First-principles data

r²SCAN+rVV10//rev-vdW-DF2 predicts that the reaction Ru(Me-amd)2(CO)2* → Ru(CH3NC(CH3)NCH2)(Me-amd)(CO)2* + H* on Ru(0001) precovered with 10.1 H per nm² (1.59 nm² cell, Me-amd: N,N'-dimethylacetamidinate) (remark: the same calculation in rev-vdW-DF2 missed its lab check on clean surfaces' barriers; a stray imaginary mode, so a lower structure may lie near; the search may have missed a lower arrangement of the layer) has an activation energy from the adsorbed reactant of 0.66 eV and a TS energy vs. gas-phase reactant of -3.72 eV.